Calculated properties

According to r2SCAN+rVV10, La4RuTe3 in P2/c, #13 has a ΔH_f of -1.43 eV per atom.